clean Si(001)-2×1, strained by +3.0% in its plane, reaction SiH4(g) → SiH3* + H* (dissociative adsorption) at the two atoms of one dimer (bare Si and bare Si), 2.51 nm² cell; transition-state theory on r²SCAN+rVV10 (remark: this method missed its lab check on barriers); log10 of the rate constant of crossing the barrier in s⁻¹ (from the adsorbed state, 800 °C): 11.3; log10 of the rate constant of crossing the barrier in s⁻¹ (from the adsorbed state, 1000 °C): 11.4
hydroxylated α-quartz SiO2(0001) (9.7 geminal silanols/nm²), etch step (*O)Si(OH)3 + H2O(g) + H2O(g) → *OH + H2O(g) + Si(OH)4(g) (H2O breaking the last Si-O back bond, with a second H2O as the proton's relay; once the site has reacted with 1 H2O), in-plane cell area of 1.44 nm²; transition-state theory on HSE06-D3(BJ)//r²SCAN+rVV10 with a CCSD(T) cluster correction (remark: r2SCAN+rVV10 missed its lab check on barriers; a higher saddle may lie on the way; the products lie above the transition state); log10 of the rate constant of crossing the barrier in s⁻¹ (from the adsorbed state, 25 °C): -28.6; log10 of the rate constant of crossing the barrier in s⁻¹ (from the adsorbed state, 250 °C): -11.5; log10 of the rate constant of crossing the barrier in s⁻¹ (from the adsorbed state, 600 °C): -2.5
clean silicon (001) surface with a 2×1 reconstruction, reaction BH3(g) → BH2* + H* (dissociative adsorption) at the two atoms of one dimer (bare Ge and bare Ge), surface supercell of 2.36 nm²; transition-state theory on rev-vdW-DF2//r²SCAN+rVV10 (remark: r2SCAN+rVV10 missed its lab check on barriers); log10 of the rate constant of crossing the barrier in s⁻¹ (from the adsorbed state, 400 °C): 12.2